rev-vdW-DF2 run on solid Y(diglyme)(hfac)3, molecular crystal, space group Pna21, 4 formula units per primitive cell, hypothetical packing copied from the Tb analogue (remark: this method missed its lab check on differences between like compounds; this functional's sublimation energies depend on the pseudopotentials) finished: static sublimation energy without vibrational contributions = 146.6 kJ mol⁻¹, enthalpy of sublimation at 298 K, estimated as the static sublimation energy minus 2RT = 141.6 kJ mol⁻¹, cohesive energy of the crystal relative to unrelaxed molecules = 156.8 kJ mol⁻¹, conformational energy change from the in-crystal to the relaxed gas-phase geometry = -10.2 kJ mol⁻¹
HISS + one-dimensional multiphonon theory with HSE06 coupling run on α-aluminium oxide [R-3c], point defect P_Al, net spin 0 μB at charge 0 and 1 μB at charge -1 (remark: from an extrapolated curve; such values missed their lab check badly, and real capture can be far faster) finished: direct multiphonon-emission cross section for conduction-band electron capture at room temperature, q = 0 = 1.9e-17 cm²
LAK on r2SCAN geometries run on a-In–Ga–Zn–O with cation ratio In:Ga:Zn = 1:1:2, Zn atom (bonded to 3 O; to 4 O without the defect; 3.17 Å from the defect) at interstitial H (charge -1; as a hydroxyl; nearest metals Zn at 2.5 Å, Zn at 2.5 Å, Zn at 2.6 Å, Ga at 2.7 Å and In at 2.8 Å) (remark: such values missed their lab check; a learned potential made the glass; metals trap two of the electrons, and in HSE06 such forms are almost never as stable as charge +1; includes a lasting rearrangement of the glass) finished: ⁶⁷Zn NMR quadrupolar coupling parameter C_Q = -19.0 MHz
r2SCAN with semicore states run on amorphous oxide of In and Ga in the atomic ratio 1:1, O atom (bonded to 3 In and 1 Ga at 1.90 to 2.36 Å), defect-free, quenched sample 1 (remark: such values missed their lab check; a learned potential made the glass) finished: ¹⁷O C_Q = -3.19 MHz